DFT results

formula, system, method, remark, result
hydroxylated monoclinic HfO2(-111) surface with 2.3 terminal and 2.3 bridging OH groups per nm², "reaction [C6H5N]H* + Hf(NMe2)4 → [C6H5N]Hf(NMe2)3* + HNMe2 (Hf(NMe2)4 = tetrakis(dimethylamido)hafnium) at a full inhibitor layer of aniline (bound by aniline + OH* → C6H6N* + H2O; 4.6 per nm²), less one molecule per cell,, 1.31 nm² periodic slab, gas held at 10 Pa", transition-state theory on ωB97M-V//r²SCAN+rVV10, "not checked against measurements; from a constrained structure, not a true saddle; the final products' energy is unknown; with estimated vibrations", "log10(r_net / s⁻¹) per site at 150 °C, competing reactions neglected -46.5; log10(r_net / s⁻¹) per site at 250 °C, competing reactions neglected -39.3; log10(r_net / s⁻¹) per site at 350 °C, competing reactions neglected -34.4"
W(110) (clean surface), "reaction [C4H9S]* + AlMe2(OiPr) → Me* + [C4H9S]AlMe(OiPr) (AlMe2(OiPr) = isopropoxodimethylaluminium) at a full inhibitor layer of butanethiol (bound by BuSH → C4H9S* + ½ H2; 6.1 per nm²), less one molecule per cell,, 1.48 nm² periodic slab, gas held at 10 Pa", transition-state theory on rev-vdW-DF2//r²SCAN+rVV10, "not checked against measurements; from a constrained structure, not a true saddle; the reference layer relaxed to a lower form; with estimated vibrations", "log10(r_net / s⁻¹) per site at 150 °C, competing reactions neglected -14.4; log10(r_net / s⁻¹) per site at 250 °C, competing reactions neglected -10.7; log10(r_net / s⁻¹) per site at 350 °C, competing reactions neglected -8.3"
α-cristobalite SiO2(101) slab terminated by single silanols at a coverage of 4.9 nm⁻², "reaction Ru(tmm)(CO)3 → Ru(tmm)(CO)2* + CO (Ru(tmm)(CO)3 = tricarbonyl(trimethylenemethane)ruthenium), 1.63 nm² periodic slab, gas held at 10 Pa", transition-state theory on HSE06-D3(BJ)//r²SCAN+rVV10, r2SCAN+rVV10 missed its lab check on sticking probabilities; a lower path may exist, "log10(r_net / s⁻¹) per site at 150 °C, competing reactions neglected -13.6; log10(r_net / s⁻¹) per site at 250 °C, competing reactions neglected -11.0; log10(r_net / s⁻¹) per site at 350 °C, competing reactions neglected -9.2; log10(r_net / s⁻¹) per site at 450 °C, competing reactions neglected -7.9"
bare Ru(0001), "reaction Ru(acac)3 → Ru(acac)2* + acac* (Ru(acac)3 = tris(acetylacetonato)ruthenium) at a full inhibitor layer of (dimethylamino)trimethylsilane (bound by SiMe3(NMe2) → SiC5H14N* + ½ H2; 1.9 per nm²), less one molecule per cell,, 1.57 nm² cell, gas at 10 Pa", transition-state theory on r²SCAN+rVV10, "not checked against measurements; the product can fall back, so it assumes a further step that takes 1 s; with estimated vibrations", "log10(r_net / s⁻¹) per site at 150 °C, competing reactions neglected 4.1; log10(r_net / s⁻¹) per site at 250 °C, competing reactions neglected 2.7; log10(r_net / s⁻¹) per site at 350 °C, competing reactions neglected -0.1"